Calculated properties

According to transition-state theory on r2SCAN+rVV10, the reaction N-H* + Hf(OiPr)4 → N-Hf(OiPr)3* + iPrOH (Hf(OiPr)4 = tetraisopropoxohafnium) at a full inhibitor layer of acetylacetone (enol) (bound by Hacac + NH2* → C5H7O2* + NH3; 3.4 per nm²), less one molecule per cell, on amorphous Si3N4 with 4.3 NH2 and 4.3 NH per nm² (1.16 nm² cell, gas at 10 Pa) (remark: not checked against measurements; from a constrained structure, not a true saddle; its edge-sharing tetrahedra may be unusually reactive; one patch of a glass that a learned potential made; the slab has a lower form; with estimated vibrations) has a log10 of the reaction probability per collision (250 °C) of -23.4.
At the transition-state theory on rev-vdW-DF2//r2SCAN+rVV10 level, the reaction O-H* + MoO2Cl2 → O-MoO2Cl* + HCl at a full inhibitor layer of trimethoxy(propyl)silane (bound by Si(nPr)(OMe)3 + H* → SiC5H13O2* + CH4O; 1.8 per nm²), less one molecule per cell, on O-terminated TiN(111) with 1 ML O on the sites of the next N layer and H on 1/3 of the O atoms (1.62 nm² cell, gas at 10 Pa) (remark: not checked against measurements; from a constrained structure, not a true saddle; the products lie above the transition state; with estimated vibrations) shows a log10 of the reaction probability per collision (400 °C) of -0.8.
According to transition-state theory with Eckart tunneling on ωB97M-V//ωB97X-D3(BJ), the gas-phase reaction H2O + cyclo[CH2SiH2CH2SiH2] → CH3SiH2CH2SiH2OH (second reactant: a molecular model of a carbosilane ring of two Si; surface modeled: a low-k organosilicate) (remark: not checked against measurements) has a log10 of the reaction probability per collision (100 °C, high-pressure limit) of -22.1, a log10 of the reaction probability per collision (200 °C, high-pressure limit) of -18.3, a log10 of the reaction probability per collision (300 °C, high-pressure limit) of -15.9 and a log10 of the reaction probability per collision (400 °C, high-pressure limit) of -14.1.
According to transition-state theory on r2SCAN+rVV10, the reaction [C2H5O]* + Mo(NtBu)2(NMe2)2 → NMe2* + [C2H5O]Mo(NtBu)2(NMe2) (Mo(NtBu)2(NMe2)2 = bis(tert-butylimido)bis(dimethylamido)molybdenum) at a full inhibitor layer of ethanol (bound by EtOH + OH* → C2H5O* + H2O; 5.4 per nm²), less one molecule per cell, on amorphous Al2O3 surface with an OH density of 7.2 nm⁻² (1.11 nm² cell, gas at 10 Pa) (remark: not checked against measurements; from a constrained structure, not a true saddle; one patch of a glass that a learned potential made; the constraint may raise the top; the slab has a lower form; with estimated vibrations) has a log10 of the reaction probability per collision (250 °C) of -20.1.
At the transition-state theory with Eckart tunneling on ωB97M-V//ωB97X-D3(BJ) level, the gas-phase reaction CoCp(CO)2 + SiCl(OSiH3)3 → CoCl(CO)2 + Si(OSiH3)3(cyclo[CHCHCHCHCH]) (second reactant: a molecular model of a chloride; surface modeled: silica) (remark: not checked against measurements; needs a change of spin, so may be far slower) shows a log10 of the reaction probability per collision (100 °C, triplet path, high-pressure limit) of -24.9, a log10 of the reaction probability per collision (200 °C, triplet path, high-pressure limit) of -21.1, a log10 of the reaction probability per collision (300 °C, triplet path, high-pressure limit) of -18.6 and a log10 of the reaction probability per collision (400 °C, triplet path, high-pressure limit) of -16.8.
At the transition-state theory on rev-vdW-DF2//r2SCAN+rVV10 level, the reaction Hf(NO3)4 → HfN4O12* (with its ring open) at a full inhibitor layer of aniline (bound by aniline → C6H6N* + ½ H2; 2.0 per nm²) on bare W(110) surface (1.48 nm² cell, gas at 10 Pa) (remark: not checked against measurements; from a constrained structure, not a true saddle; with estimated vibrations) shows a log10 of the reaction probability per collision (250 °C) of 0.0.
According to transition-state theory with Eckart tunneling on ωB97M-V//ωB97X-D3(BJ), the reaction of NbCl5 with SiH2Cl2 to form Nb(SiHCl2)Cl4 and HCl in the gas phase (remark: not checked against measurements) has a log10 of the reaction probability per collision (100 °C, high-pressure limit) of -23.5, a log10 of the reaction probability per collision (200 °C, high-pressure limit) of -19.6, a log10 of the reaction probability per collision (300 °C, high-pressure limit) of -17.1 and a log10 of the reaction probability per collision (400 °C, high-pressure limit) of -15.3.